DFT results

a-InGaZnO (In:Ga:Zn = 3:2:1), O atom (bonded to 1 In, 1 Ga and 2 Zn; to 1 In, 1 Ga and 1 Zn without the defect; 2.77 Å from the defect) at interstitial H (charge -1; as a hydroxyl; nearest metals Zn at 2.3 Å, Ga at 2.5 Å, In at 2.7 Å, In at 2.7 Å and In at 2.7 Å); r2SCAN (remark: not checked against measurements; a learned potential made the glass; it may ionize in a larger cell; metals trap two of the electrons, and in HSE06 such forms are almost never as stable as charge +1; includes a lasting rearrangement of the glass; without the cell's charged background, about 0.2 eV higher per unit of positive charge; with the core hole its sign may differ); initial-state O 1s binding-energy shift (relative to its element's mean in the defect-free film): 0.41 eV; initial-state O 1s binding-energy shift (relative to the same atom without the defect): 0.18 eV
low-density amorphous structure of InGaZnO4 at 5.24 grams per cubic centimetre, O atom (bonded to 2 In, 1 Ga and 1 Zn; 3.32 Å from the defect) at interstitial H (charge -1; as a hydroxyl; nearest metals Ga at 2.5 Å, In at 2.6 Å, In at 2.9 Å, Ga at 2.9 Å and In at 3.0 Å); r2SCAN (remark: not checked against measurements; a learned potential made the glass; metals trap two of the electrons, and in HSE06 such forms are almost never as stable as charge +1; includes a lasting rearrangement of the glass; without the cell's charged background, about 0.2 eV higher per unit of positive charge; with the core hole its sign may differ); initial-state O 1s binding-energy shift (relative to its element's mean in the defect-free film): 0.09 eV; initial-state O 1s binding-energy shift (relative to the same atom without the defect): -0.39 eV
a-InGaZnO (In:Ga:Zn = 4:2:3), O atom (bonded to 2 In and 1 Ga; 2.64 Å from the defect) at interstitial H (charge +1; as a hydroxyl; nearest metals Zn at 2.4 Å, Zn at 2.5 Å, Ga at 2.6 Å, In at 2.7 Å and In at 2.8 Å); r2SCAN (remark: not checked against measurements; a learned potential made the glass; without the cell's charged background, about 0.2 eV higher per unit of positive charge; with the core hole its sign may differ); initial-state O 1s binding-energy shift (relative to its element's mean in the defect-free film): -0.29 eV; initial-state O 1s binding-energy shift (relative to the same atom without the defect): 0.06 eV
a-InZnO (In:Zn = 1:3), O atom (bonded to 2 In and 2 Zn; 2.70 Å from the defect) (the lower in shift of 2 such) at interstitial H (charge -1; as a hydroxyl; nearest metals Zn at 2.2 Å, Zn at 2.3 Å, In at 2.5 Å, In at 2.6 Å and In at 2.6 Å); r2SCAN (remark: not checked against measurements; a learned potential made the glass; it may ionize in a larger cell; metals trap two of the electrons, and in HSE06 such forms are almost never as stable as charge +1; includes a lasting rearrangement of the glass; without the cell's charged background, about 0.2 eV higher per unit of positive charge; with the core hole its sign may differ); initial-state O 1s binding-energy shift (relative to its element's mean in the defect-free film): -0.48 eV; initial-state O 1s binding-energy shift (relative to the same atom without the defect): -0.64 eV
a-InGaZnO (In:Ga:Zn = 5:1:6), O atom (bonded to 1 In, 1 Ga and 1 Zn; to 2 In, 1 Ga and 1 Zn without the defect; 2.18 Å from the defect) at interstitial H (charge -1; as a hydroxyl; nearest metals Zn at 2.4 Å, In at 2.6 Å, In at 2.8 Å, In at 2.9 Å and In at 3.1 Å); r2SCAN (remark: not checked against measurements; a learned potential made the glass; metals trap two of the electrons, and in HSE06 such forms are almost never as stable as charge +1; includes a lasting rearrangement of the glass; without the cell's charged background, about 0.2 eV higher per unit of positive charge; with the core hole its sign may differ); initial-state O 1s binding-energy shift (relative to its element's mean in the defect-free film): 0.20 eV; initial-state O 1s binding-energy shift (relative to the same atom without the defect): -0.44 eV
a-InGaZnO (In:Ga:Zn = 10:1:1), O atom (bonded to 3 In and 1 Zn; 3.13 Å from the defect) at interstitial H (charge +1; as a hydroxyl; nearest metals In at 2.6 Å, In at 2.6 Å, In at 3.0 Å, In at 3.1 Å and In at 3.2 Å); r2SCAN (remark: not checked against measurements; a learned potential made the glass; includes a lasting rearrangement of the glass; without the cell's charged background, about 0.2 eV higher per unit of positive charge; with the core hole its sign may differ); initial-state O 1s binding-energy shift (relative to its element's mean in the defect-free film): -0.10 eV; initial-state O 1s binding-energy shift (relative to the same atom without the defect): -0.33 eV
a-InGaZnO (In:Ga:Zn = 1:2:1), O atom (bonded to 1 In and 2 Ga; 3.92 Å from the defect) at interstitial H (charge +1; as a hydroxyl; nearest metals Ga at 2.5 Å, In at 2.7 Å, Zn at 2.7 Å, In at 2.9 Å and Ga at 2.9 Å); r2SCAN (remark: not checked against measurements; a learned potential made the glass; without the cell's charged background, about 0.2 eV higher per unit of positive charge; with the core hole its sign may differ); initial-state O 1s binding-energy shift (relative to its element's mean in the defect-free film): 0.14 eV; initial-state O 1s binding-energy shift (relative to the same atom without the defect): -0.07 eV
a-InGaZnO (In:Ga:Zn = 5:1:3), O atom (bonded to 4 In; 2.92 Å from the defect) at an O vacancy holding one H (charge -1; as H on metal; the missing O was bonded to 2 In, 1 Ga and 1 Zn; nearest metals Ga at 2.0 Å, In at 2.2 Å, In at 2.2 Å, Zn at 2.3 Å and In at 3.4 Å); r2SCAN (remark: not checked against measurements; a learned potential made the glass; it may ionize in a larger cell; metals trap two of the electrons, and in HSE06 such forms are almost never as stable as charge +1; without the cell's charged background, about 0.2 eV higher per unit of positive charge; with the core hole its sign may differ); initial-state O 1s binding-energy shift (relative to its element's mean in the defect-free film): -0.28 eV; initial-state O 1s binding-energy shift (relative to the same atom without the defect): -0.05 eV
a-InGaO (In:Ga = 1:2), O atom (bonded to 2 In and 2 Ga; 3.50 Å from the defect) at interstitial H (charge -1; as H on metal; nearest metals Ga at 1.5 Å, In at 3.0 Å, In at 3.0 Å, Ga at 3.1 Å and Ga at 3.2 Å); r2SCAN (remark: not checked against measurements; a learned potential made the glass; usually not the lowest form at this charge; without the cell's charged background, about 0.2 eV higher per unit of positive charge; with the core hole its sign may differ); initial-state O 1s binding-energy shift (relative to its element's mean in the defect-free film): -0.41 eV; initial-state O 1s binding-energy shift (relative to the same atom without the defect): -0.01 eV
non-crystalline Ga2O3, O atom (bonded to 3 Ga; 3.78 Å from the defect) at an O vacancy (charge +2; the missing O was bonded to 3 Ga; nearest metals Ga at 2.6 Å, Ga at 2.8 Å, Ga at 2.8 Å, Ga at 3.0 Å and Ga at 3.2 Å); r2SCAN (remark: not checked against measurements; a learned potential made the glass; without the cell's charged background, about 0.2 eV higher per unit of positive charge; with the core hole its sign may differ); initial-state O 1s binding-energy shift (relative to its element's mean in the defect-free film): -0.31 eV; initial-state O 1s binding-energy shift (relative to the same atom without the defect): 0.02 eV
a-InGaZnO (In:Ga:Zn = 2:1:1), O atom (bonded to 2 In, 1 Ga and 1 Zn; to 2 In and 1 Ga without the defect; 3.88 Å from the defect) at an O vacancy (charge 0; the missing O was bonded to 1 In, 1 Ga and 1 Zn; nearest metals Ga at 1.5 Å, In at 1.7 Å, Zn at 2.0 Å, Ga at 3.1 Å and Zn at 3.5 Å); r2SCAN (remark: not checked against measurements; a learned potential made the glass; with the core hole its sign may differ); initial-state O 1s binding-energy shift (relative to its element's mean in the defect-free film): 0.27 eV; initial-state O 1s binding-energy shift (relative to the same atom without the defect): 0.03 eV
amorphous In-Ga oxide (In:Ga = 3:1), O atom (bonded to 3 In and 1 Ga; 2.79 Å from the defect) at interstitial H (charge -1; as H on metal; nearest metals In at 1.8 Å, In at 2.2 Å, In at 2.5 Å, In at 3.0 Å and In at 3.1 Å); r2SCAN (remark: not checked against measurements; a learned potential made the glass; usually not the lowest form at this charge; without the cell's charged background, about 0.2 eV higher per unit of positive charge; with the core hole its sign may differ); initial-state O 1s binding-energy shift (relative to its element's mean in the defect-free film): 0.01 eV; initial-state O 1s binding-energy shift (relative to the same atom without the defect): -0.14 eV
non-crystalline In2O3, O atom (bonded to 3 In; to 4 In without the defect; 2.42 Å from the defect) at an O vacancy holding two H (charge 0; as two H on metals; the missing O was bonded to 4 In; nearest metals In at 1.8 Å, In at 2.4 Å, In at 2.5 Å, In at 3.1 Å and In at 3.7 Å); r2SCAN (remark: not checked against measurements; a learned potential made the glass; with the core hole its sign may differ); initial-state O 1s binding-energy shift (relative to its element's mean in the defect-free film): -0.25 eV; initial-state O 1s binding-energy shift (relative to the same atom without the defect): -0.39 eV
amorphous In-Zn oxide (In:Zn = 5:1), O atom (bonded to 3 In and 1 Zn; 3.22 Å from the defect) at an O vacancy (charge +2; the missing O was bonded to 3 In and 1 Zn; nearest metals Zn at 2.5 Å, In at 2.6 Å, In at 2.7 Å, In at 2.7 Å and In at 3.0 Å); r2SCAN (remark: not checked against measurements; a learned potential made the glass; without the cell's charged background, about 0.2 eV higher per unit of positive charge; with the core hole its sign may differ); initial-state O 1s binding-energy shift (relative to its element's mean in the defect-free film): 0.78 eV; initial-state O 1s binding-energy shift (relative to the same atom without the defect): 0.65 eV
a-InGaZnO (In:Ga:Zn = 2:1:3), O atom (bonded to 1 In and 3 Zn; 3.59 Å from the defect) at an O vacancy (charge +2; the missing O was bonded to 1 In, 1 Ga and 2 Zn; nearest metals Zn at 2.1 Å, Zn at 2.2 Å, In at 2.4 Å, Ga at 2.5 Å and In at 3.0 Å); r2SCAN (remark: not checked against measurements; a learned potential made the glass; without the cell's charged background, about 0.2 eV higher per unit of positive charge; with the core hole its sign may differ); initial-state O 1s binding-energy shift (relative to its element's mean in the defect-free film): 0.17 eV; initial-state O 1s binding-energy shift (relative to the same atom without the defect): 0.03 eV
a-InGaZnO (In:Ga:Zn = 3:1:1), O vacancy holding one H (charge +1); r2SCAN (remark: not checked against measurements; a learned potential made the glass; without the cell's charged background, about 0.2 eV higher per unit of positive charge; with the core hole its sign may differ; some sites include a lasting rearrangement of the glass); initial-state O 1s binding-energy shift (averaged over the O within 4 Å of the defect, relative to the same atoms without it, mean over 12 sites): 0.11 eV; initial-state O 1s binding-energy shift (averaged over the O within 4 Å of the defect, relative to the same atoms without it, lowest of 12 sites): -0.04 eV; initial-state O 1s binding-energy shift (averaged over the O within 4 Å of the defect, relative to the same atoms without it, highest of 12 sites): 0.20 eV
amorphous In-Ga-Zn oxide (In:Ga:Zn = 1:1:4), O atom (bonded to 1 Ga and 2 Zn; 3.26 Å from the defect) at an O vacancy holding two H (charge +2; as one H on metal and a hydroxyl; the missing O was bonded to 1 In and 3 Zn; nearest metals Zn at 1.9 Å, Zn at 2.0 Å, Zn at 2.4 Å, In at 2.6 Å and Ga at 3.1 Å); r2SCAN (remark: not checked against measurements; a learned potential made the glass; without the cell's charged background, about 0.2 eV higher per unit of positive charge; with the core hole its sign may differ); initial-state O 1s binding-energy shift (relative to its element's mean in the defect-free film): -0.28 eV; initial-state O 1s binding-energy shift (relative to the same atom without the defect): -0.13 eV
a-InGaO (In:Ga = 1:1), O atom (bonded to 1 In and 2 Ga; 2.90 Å from the defect) at an O vacancy (charge 0; the missing O was bonded to 1 In and 2 Ga; nearest metals Ga at 1.5 Å, Ga at 1.6 Å, In at 2.3 Å, In at 3.5 Å and Ga at 3.6 Å); r2SCAN (remark: not checked against measurements; a learned potential made the glass; includes a lasting rearrangement of the glass; with the core hole its sign may differ); initial-state O 1s binding-energy shift (relative to its element's mean in the defect-free film): -0.44 eV; initial-state O 1s binding-energy shift (relative to the same atom without the defect): -0.23 eV
amorphous In-Ga-Zn oxide (In:Ga:Zn = 1:1:2), O atom (bonded to 1 In, 1 Ga and 1 Zn; 3.83 Å from the defect) at interstitial H (charge -1; as H on metal; nearest metals In at 1.8 Å, In at 2.0 Å, In at 2.9 Å, Zn at 3.0 Å and Zn at 3.0 Å); r2SCAN (remark: not checked against measurements; a learned potential made the glass; usually not the lowest form at this charge; includes a lasting rearrangement of the glass; without the cell's charged background, about 0.2 eV higher per unit of positive charge; with the core hole its sign may differ); initial-state O 1s binding-energy shift (relative to its element's mean in the defect-free film): -0.62 eV; initial-state O 1s binding-energy shift (relative to the same atom without the defect): 0.10 eV
a-InZnO (In:Zn = 1:2), O atom (bonded to 4 Zn; 3.78 Å from the defect) at interstitial H (charge -1; as H on metal; nearest metals Zn at 1.7 Å, Zn at 1.7 Å, Zn at 1.8 Å, Zn at 2.8 Å and In at 3.2 Å); r2SCAN (remark: not checked against measurements; a learned potential made the glass; it may ionize in a larger cell; usually not the lowest form at this charge; without the cell's charged background, about 0.2 eV higher per unit of positive charge; with the core hole its sign may differ); initial-state O 1s binding-energy shift (relative to its element's mean in the defect-free film): 0.46 eV; initial-state O 1s binding-energy shift (relative to the same atom without the defect): 0.02 eV
a-InZnO (In:Zn = 1:1), O atom (bonded to 2 In and 2 Zn; 3.74 Å from the defect) at interstitial H (charge -1; as a hydroxyl; nearest metals In at 2.6 Å, In at 2.7 Å, In at 2.7 Å, Zn at 2.9 Å and Zn at 3.1 Å); r2SCAN (remark: not checked against measurements; a learned potential made the glass; metals trap two of the electrons, and in HSE06 such forms are almost never as stable as charge +1; includes a lasting rearrangement of the glass; without the cell's charged background, about 0.2 eV higher per unit of positive charge; with the core hole its sign may differ); initial-state O 1s binding-energy shift (relative to its element's mean in the defect-free film): 0.50 eV; initial-state O 1s binding-energy shift (relative to the same atom without the defect): 0.16 eV
a-InGaZnO (In:Ga:Zn = 2:1:2), O atom (bonded to 3 In; 3.99 Å from the defect) at an O vacancy holding one H (charge +1; as H on metal; the missing O was bonded to 3 In and 1 Ga; nearest metals Ga at 1.9 Å, In at 2.2 Å, In at 2.4 Å, In at 2.5 Å and Ga at 3.4 Å); r2SCAN (remark: not checked against measurements; a learned potential made the glass; without the cell's charged background, about 0.2 eV higher per unit of positive charge; with the core hole its sign may differ); initial-state O 1s binding-energy shift (relative to its element's mean in the defect-free film): -0.03 eV; initial-state O 1s binding-energy shift (relative to the same atom without the defect): 0.05 eV
a-InGaZnO (In:Ga:Zn = 1:3:2), O atom (bonded to 1 In, 1 Ga and 1 Zn; 3.91 Å from the defect) at interstitial H (charge -1; as a hydroxyl; nearest metals Ga at 2.5 Å, Zn at 2.5 Å, Ga at 2.6 Å, In at 3.0 Å and Zn at 3.4 Å); r2SCAN (remark: not checked against measurements; a learned potential made the glass; metals trap two of the electrons, and in HSE06 such forms are almost never as stable as charge +1; without the cell's charged background, about 0.2 eV higher per unit of positive charge; with the core hole its sign may differ); initial-state O 1s binding-energy shift (relative to its element's mean in the defect-free film): 0.16 eV; initial-state O 1s binding-energy shift (relative to the same atom without the defect): 0.08 eV
a-InGaZnO (In:Ga:Zn = 3:1:2), O atom (bonded to 3 In; to 4 In without the defect; 3.62 Å from the defect) at an O vacancy (charge 0; the missing O was bonded to 3 In; nearest metals In at 1.8 Å, In at 1.8 Å, In at 2.1 Å, Ga at 3.6 Å and Zn at 3.7 Å); r2SCAN (remark: not checked against measurements; a learned potential made the glass; with the core hole its sign may differ); initial-state O 1s binding-energy shift (relative to its element's mean in the defect-free film): -0.17 eV; initial-state O 1s binding-energy shift (relative to the same atom without the defect): -0.20 eV